DFT results

Within HSE06, rhombohedral GaAgMgBa (R3m) (uniaxially strained by +2.4% along [0001]) is found to have a computed energy gap of 0.0 eV. monoclinic Cd3SbBr3 (Pm) was studied in HSE06, where its computed energy gap equals 1.3 eV. Within r2SCAN, monoclinic ZnCd3Mg2S6 (P2/m) (uniaxially strained by -2% along [001]) is found to have a computed energy gap of 0.8 eV. LaLu2O4 (Cmcm) was studied in rVV10, where its computed energy gap equals 0.0 eV.